Calculated properties

1. amorphous HfO2 with 6.7 OH per nm², tricarbonyl(cycloheptatriene)molybdenum adsorbed, 1.19 nm² cell, gas at 10 Pa: transition-state theory on ωB97M-V//r²SCAN+rVV10 (remark: not checked against measurements; one patch of a glass that a learned potential made) log10 of the equilibrium fractional coverage of the molecular (non-dissociated) precursor state at 250 °C, ignoring its reactions -3.2